DFT results

delta-tungsten carbide, (11-20) in-plane biaxial strain of -1.5%; r²SCAN; density of states within about 0.2 eV of the Fermi energy: 0.135 states/eV per atom; energy relative to the unstrained structure: 13.28 meV per atom; avg. in-plane stress (+ = tension): -13.92 GPa
cubic Sc6In2N in Fm-3m; rSCAN; density of states within about 0.2 eV of the Fermi energy: 0.984 states/eV per atom
trigonal In4Bi in P-3m1, +1.2% [0001]/[11-20] shear strain; LDA; density of states within about 0.2 eV of the Fermi energy: 0.395 states/eV per atom; energy relative to the unstrained structure: 0.129 meV per atom; shearing stress: 0.135 GPa
trigonal SnMnCrO6 in P312; r²SCAN; density of states within about 0.2 eV of the Fermi energy: 0.339 states/eV per atom; spin polarisation in the vicinity of the Fermi level: 100 %; largest atomic spin magnetic moment: 2.800 μB
cubic YbPt in Pm-3m, (111) in-plane biaxial strain of +2.4%; WC (remark: doubtful: the average over energy may be far from the value at the Fermi level itself, and can even change the other way); density of states within about 0.2 eV of the Fermi energy: 10.41 states/eV per atom
tetragonal TaCoPt2Al4 in P4/mmm, lattice parameters set to TaCoNi2Al4 values; LDA; density of states within about 0.2 eV of the Fermi energy: 0.488 states/eV per atom; largest atomic spin magnetic moment: 0.000 μB
Ta5Nb4 in Fmmm, -2.25% uniaxial strain along [010]; LDA; density of states within about 0.2 eV of the Fermi energy: 1.437 states/eV per atom
tetragonal Co2NiSn in P4/mmm; LDA; density of states within about 0.2 eV of the Fermi energy: 1.373 states/eV per atom; average Fermi velocity: 1.516 10⁵ m/s; spin polarisation in the vicinity of the Fermi level: -63.02 %; largest atomic spin magnetic moment: 0.882 μB
trigonal Ce2NOCl in P3m1; GGA-PBEsol; density of states within about 0.2 eV of the Fermi energy: 2.116 states/eV per atom; spin polarisation in the vicinity of the Fermi level: 92.14 %; VRH shear modulus G: 40.33 GPa; modulus of elasticity (Hill average): 102.4 GPa; elastic stiffness constant C11: 155.7 GPa; elastic stiffness constant C12: 80.95 GPa
KSc2Br6 in P-31m; rSCAN; density of states within about 0.2 eV of the Fermi energy: 1.132 states/eV per atom
hexagonal Sc2TiO in P63/mmc, lattice parameters set to Sc2ZrO values; r²SCAN; density of states within about 0.2 eV of the Fermi energy: 0.931 states/eV per atom
tetragonal TiCo3 in I4/mmm; r²SCAN+SOC (remark: doubtful); density of states within about 0.2 eV of the Fermi energy: 0.837 states/eV per atom; largest atomic spin magnetic moment: 1.562 μB; maximum absolute local orbital moment: 0.065 μB
UFeGa in P-62m, +2.4% uniaxial strain along [0001], other dimensions held; GGA-PBEsol; density of states within about 0.2 eV of the Fermi energy: 1.732 states/eV per atom; spin polarisation in the vicinity of the Fermi level: 35.30 %; largest atomic spin magnetic moment: 0.924 μB; energy relative to the unstrained structure: 6.738 meV per atom; uniaxial stress (tension positive): 5.301 GPa
orthorhombic Si2CGe in Pmc21, -1.5% equibiaxial strain in (100), other strain components zero; r²SCAN; density of states within about 0.2 eV of the Fermi energy: 0.053 states/eV per atom; energy relative to the unstrained structure: 7.679 meV per atom; avg. in-plane stress (+ = tension): -5.590 GPa
rhombohedral As4Te3 in R-3m, +1.6% equibiaxial strain in (0001), other strain components zero; HSE; density of states within about 0.2 eV of the Fermi energy: 0.056 states/eV per atom
orthorhombic SrMoO3 (strontium molybdate(IV)) in Imma, +4.5% [100]/[001] shear strain; GGA-PBEsol (remark: doubtful); density of states within about 0.2 eV of the Fermi energy: 0.402 states/eV per atom
cubic AgPdSn in F-43m; rSCAN; density of states within about 0.2 eV of the Fermi energy: 0.416 states/eV per atom; average Fermi velocity: 10.64 10⁵ m/s
orthorhombic InAl2BP4 in Imm2; LDA (remark: doubtful: the average over energy may be far from the value at the Fermi level itself, and can even change the other way); density of states within about 0.2 eV of the Fermi energy: 0.378 states/eV per atom
tetragonal TiNi2Au in P4/mmm; HSE; density of states within about 0.2 eV of the Fermi energy: 0.672 states/eV per atom
Nb2Co3Al in P4/mmm, +4.5% biaxial strain in the (110) plane, other dimensions held; optB86b-vdW; density of states within about 0.2 eV of the Fermi energy: 0.985 states/eV per atom
rhombohedral ScPdCu3Ni in R3m, (0001) in-plane biaxial strain of +0.5%; r²SCAN; density of states within about 0.2 eV of the Fermi energy: 0.415 states/eV per atom; energy relative to the unstrained structure: 0.521 meV per atom; avg. in-plane stress (+ = tension): 1.301 GPa
A15 Mo3Al, +2.25% equibiaxial strain in (111), other strain components zero; MGGAC (remark: doubtful: the average over energy may be far from the value at the Fermi level itself, and can even change the other way); density of states within about 0.2 eV of the Fermi energy: 0.495 states/eV per atom
α-diplatinum silicide, (100) in-plane biaxial strain of +1.2%; HSE; density of states within about 0.2 eV of the Fermi energy: 0.202 states/eV per atom; average Fermi velocity: 12.86 10⁵ m/s; energy relative to the unstrained structure: 4.237 meV per atom; avg. in-plane stress (+ = tension): 3.137 GPa
FeMg6Ge2 in P-62m, -4.5% biaxial strain in the (11-20) plane, other dimensions held; r²SCAN; density of states within about 0.2 eV of the Fermi energy: 0.334 states/eV per atom; spin polarisation in the vicinity of the Fermi level: -16.01 %; largest atomic spin magnetic moment: 2.481 μB; avg. in-plane stress (+ = tension): -7.976 GPa